Calculated properties

## bare copper(111) versus amorphous SiO2, OH coverage 4.1 nm⁻², initial uptake of dicarbonyl(methylcyclopentadienyl)(nitrosyl)molybdenum with no inhibitor, precursor gas at 10 Pa
transition-state theory on r2SCAN+rVV10 (no better than guessing on published processes) results
remark: this method missed its lab check on sticking probabilities; first steps on ideal surfaces, not a film's selectivity; one patch of a glass that a learned potential made; the limits are for a further step that takes 1 s or no time; the slab has a lower form; this approach missed its lab check on selectivity
log10 uptake-rate ratio, Cu(111) over SiO2, at 350 °C (lower bound): 9.3
upper bound for the uptake rate on Cu(111) relative to that on SiO2, as log10, at 350 °C: 10.6